{"formula": "low-density amorphous InGaZnO4 (5.24 g/cm³)", "case": "O atom (bonded to 1 In, 1 Ga and 1 Zn; 3.01 Å from the defect) at interstitial H (charge -1; as H on metal; nearest metals In at 1.8 Å, In at 2.8 Å, Ga at 3.0 Å, Zn at 3.2 Å and In at 3.3 Å)", "xc": "r2SCAN", "remark": "such values missed their lab check; a learned potential made the glass; usually not the lowest form at this charge; includes a lasting rearrangement of the glass", "¹⁷O QCC (C_Q) [MHz]": 4.17, "quadrupolar asymmetry parameter ηQ": 0.31}